tetragonal Cs5VP2Cl2 in P42/m, no. 84; r2SCAN; crystallographic density D_x: 3.27 g cm⁻³; cohesive energy of the solid: 2.91 eV atom⁻¹
rhombohedral CsKSe in R-3m, no. 166; PBE; crystallographic density D_x: 3.08 g cm⁻³; formation energy with respect to competing phases: 14 meV per atom; cohesive energy of the solid: 2.48 eV atom⁻¹
Ba2GdTaO6 in I4/m; PBE; crystallographic density D_x: 7.53 g cm⁻³; formation energy with respect to competing phases: -41 meV per atom; cohesive energy of the solid: 6.57 eV atom⁻¹
Rb2S in Pbcm; r2SCAN; crystallographic density D_x: 2.95 g cm⁻³; cohesive energy of the solid: 2.65 eV atom⁻¹ [expt.: Rb2S (Fm-3m): density = 2.91 g/cm³ (293 K), cohesive energy = 2.762 eV per atom (experimental atomization energy per formula unit)]